According to LDA, a sheet of Hf2ZrS6 in C2/m (1 layer) (remark: doubtful: it includes the strain energy of another functional's geometry) has a formation energy of -1.66 eV/atom.
According to SevenNet-l3i5 (machine-learned potential), TiZrO4 in I4_1/a has a formation energy of -3.17 eV/atom. In experiments on TiZrO4 (Pbcn), the formation enthalpy is -2024.1 kJ/mol (298 K).
According to PBE, CrMo2B12 in Immm (remark: doubtful: it includes the strain energy of another functional's geometry) has a formation energy of -0.20 eV/atom.
At the PBEsol+D3 level, SnCN2H5I2Br in Pm shows a formation energy of -0.69 eV/atom.
According to PET-MAD-S 1.6 (machine-learned potential), potassium tetrafluoroaluminate (KAlF4) in P4/mbm has a formation energy of -3.67 eV/atom.
According to PBE+D3(BJ), BiGaTa2Se8 in P2 has a formation energy of -0.52 eV/atom.
At the r²SCAN level, MgSn4GeO6 in Pmm2 (remark: doubtful: it includes the strain energy of another functional's geometry) shows a formation energy of -1.49 eV/atom.
According to LDA, InGaScAlO6 in Cm (remark: doubtful: it includes the strain energy of another functional's geometry) has a formation energy of -2.76 eV/atom.
At the r²SCAN level, Mg2Pd3O8 in P6_3mc (remark: doubtful: it includes the strain energy of another functional's geometry) shows a formation energy of -1.25 eV/atom.
At the MACE-MPA-0+D3(BJ) (machine-learned potential) level, BiSbSTe2 in R3m shows a formation energy of -0.23 eV/atom.
At the LDA level, Ga2Al2PAs3 in R3m shows a formation energy of -0.41 eV/atom.
According to SevenNet-0 (machine-learned potential), lanthanum yttrium oxide (LaYO3) in P3m1 has a formation energy of -3.47 eV/atom.
At the rev-vdW-DF2 level, a sheet of SnGeSe2 in P21/m (1 layer) shows a formation energy of -0.28 eV/atom.
According to PBEsol, FeCo2NiB2 in Fmm2 has a formation energy of -0.29 eV/atom.
According to PW91, YNi2Si2 in I4/mmm (remark: doubtful: it includes the strain energy of another functional's geometry) has a formation energy of -0.86 eV/atom.
According to AM05, In3SbS4 in I-43m has a formation energy of -0.07 eV/atom.